Simulation summary

V2GaC(10-10) on top of ZnTe(110) was studied in r2SCAN+rVV10, where its shortest nearest-neighbour distance across the interface equals 2.20 angstrom and its interface dipole equals 0.119 eV.
the interface between Sn(100) and NaF(110) (rock salt type) was studied in r2SCAN+rVV10 with HSE06 band edges, where its Schottky barrier height for electrons equals 3.62 eV.
amorphous Al0.5Si0.5O1.07N0.46 in contact with GaN was studied in r2SCAN with hybrid band edges (remark: a learned potential made the glass), where its valence band offset ΔEv (positive if lower in Al0.5Si0.5O1.07N0.46) equals 0.423 eV.
Within r2SCAN+rVV10 with HSE06 band edges, RbNdO2(10-14) grown on GaAs(111)B, coincidence cell 2 (remark: 4f levels left out) is found to have a valence band offset ΔEv (positive if lower in GaAs) of -2.20 eV and a conduction band offset ΔEc (positive if lower in GaAs) of 1.29 eV.
Within r2SCAN+rVV10 with HSE06 band edges, the interface between Ni(001) and BeO(11−20) (wurtzite type) is found to have a Schottky barrier height for electrons of 5.09 eV.
Within r2SCAN+rVV10 with HSE06 band edges, I-43m Li3NbO4(110) on Pn-3m Cu2O(110) is found to have a valence band offset ΔEv (positive if lower in Cu2O) of -3.12 eV and a conduction band offset ΔEc (positive if lower in Cu2O) of 0.409 eV.
Within r2SCAN+rVV10, the interface between TiN(001) and WC-ended W2C(110) (ζ-Fe2N type) is found to have an ideal work of separation (W_sep) of 2.64 J m⁻², a work of adhesion Wad (at most 2γ_metal) of 2.64 J m⁻², a contact angle of 61.3 deg and an interfacial distance of 1.99 angstrom.
Within r2SCAN+rVV10, Ta(110) on top of CaGa2As2(11-20), coincidence cell 2 is found to have a shortest nearest-neighbour distance across the interface of 2.55 angstrom and an interface dipole of 1.33 eV.
Within HSE06 + spin-orbit coupling, Ga0.6875In0.3125Sb/Ga0.5Al0.5Sb on a (001) In0.25Al0.75Sb substrate is found to have a conduction band offset ΔEc (positive if lower in Ga0.6875In0.3125Sb) of 0.550 eV, a valence band offset ΔEv (positive if lower in Ga0.5Al0.5Sb) of 0.178 eV, a calculated band gap Eg of Ga0.6875In0.3125Sb of 0.255 eV and a calculated band gap Eg of Ga0.5Al0.5Sb of 0.983 eV.
Within r2SCAN+rVV10 with HSE06 band edges, Im-3m Li(110) on Fm-3m MgO(100) (remark: this method failed a lab check: a barrier's change between two metals on one substrate) is found to have a Schottky barrier height for electrons of 1.71 eV and a Schottky barrier height for holes of 4.98 eV.
BeO(11-20) grown on SnO2(100) was studied in r2SCAN+rVV10 with HSE06 band edges, where its valence band offset ΔEv (positive if lower in SnO2) equals 0.345 eV and its conduction band offset ΔEc (positive if lower in SnO2) equals 7.09 eV.
the interface between CoIr and amorphous SiO2 was studied in r2SCAN (remark: a learned potential made the glass), where its effective work function equals 4.78 eV, its vacuum work function of the separated metal slab equals 4.95 eV and its work of separation with slabs frozen at the interface geometry equals 0.878 J m⁻².
Within r2SCAN+rVV10, orthorhombic CaSnO3(001) on top of MgAl2O4(110) is found to have a separation work of 2.77 J m⁻², a shortest nearest-neighbour distance across the interface of 1.79 angstrom and an interface dipole of -0.154 eV.
perovskite TiCaO3 in Pnma, No. 62 was studied in r2SCAN, where its incompressibility equals 191 GPa. As measured, it has a bulk modulus of 177 GPa (perovskite, isotropic aggregate).
Within r2SCAN+rVV10, TiO(201) on top of Cd(0001) is found to have a separation work of 1.53 J m⁻², a shortest nearest-neighbour distance across the interface of 2.82 angstrom and a contact potential difference of -1.15 eV.
ZnTe(110) on top of polar orthorhombic ZrO2(110) was studied in r2SCAN+rVV10, where its separation work equals 0.598 J m⁻², its shortest nearest-neighbour distance across the interface equals 1.89 angstrom and its interface dipole equals 1.40 eV.
Within r2SCAN+rVV10 with HSE06 band edges, V8N(100) on a KNdTe2(10-11) substrate (remark: this method failed a lab check: a barrier's change between two metals on one substrate; 4f levels left out) is found to have a Schottky barrier height for electrons of 0.216 eV and a Schottky barrier height for holes of 1.37 eV.
Within r2SCAN+rVV10, Sr3V2O8(0001) on top of NiF2(101), coincidence cell 2 is found to have a separation work of 0.751 J m⁻², a shortest nearest-neighbour distance across the interface of 2.01 angstrom and an interface dipole of -2.19 eV.
Within HSE06 + spin-orbit coupling, In0.6875Ga0.3125As/GaAs0.625Sb0.375 on GaAs0.625Sb0.375(001) is found to have a conduction band offset ΔEc (positive if lower in In0.6875Ga0.3125As) of 0.507 eV, a valence band offset ΔEv (positive if lower in GaAs0.625Sb0.375) of -0.234 eV, a calculated band gap Eg of In0.6875Ga0.3125As of 0.493 eV and a calculated band gap Eg of GaAs0.625Sb0.375 of 0.766 eV.
GaP(110) on top of SnO2(100), coincidence cell 2 was studied in r2SCAN+rVV10, where its separation work equals 1.08 J m⁻², its shortest nearest-neighbour distance across the interface equals 1.64 angstrom and its interface dipole equals -0.992 eV.
Fe3O4(100) on top of ThOS(001) was studied in r2SCAN+rVV10, where its shortest nearest-neighbour distance across the interface equals 2.28 angstrom and its interface dipole equals -1.34 eV.
Zr2Si(001) on top of MgO(100) was studied in r2SCAN+rVV10, where its shortest nearest-neighbour distance across the interface equals 2.42 angstrom and its interface dipole equals 2.58 eV.
InSe(0001) (P-6m2) on top of PbS(100), coincidence cell 2 was studied in r2SCAN+rVV10, where its separation work equals 0.293 J m⁻², its shortest nearest-neighbour distance across the interface equals 3.41 angstrom and its interface dipole equals 0.160 eV.
Within r2SCAN+rVV10, Ag(110) on top of AlGaAs2(112) [zincblende (110)], coincidence cell 2 (remark: this method failed a lab check: work of separation) is found to have a separation work of 1.18 J m⁻².